Simulation summary

LDA predicts that 4Hb-TaSe2 in P63/mmc has a density of states N(E) averaged over approximately E_F ± 0.4 eV of 0.531 states/eV per atom.

MS-B86bl gives Ag on the In site in In2Au4Pd in No. 65 (sublattice concentration 1/8) (remark: doubtful: it includes the strain energy of another functional's geometry) a substitutional energy of 0.61 eV.

mBEEF gives VNbTa3 in No. 12 a density of states N(E) averaged over approximately E_F ± 0.2 eV of 1.458 states/eV per atom.

r²SCAN predicts that ordered CuGa0.5Al0.5S2 in No. 42 has an atomic volume of 18.4 Å3/atom.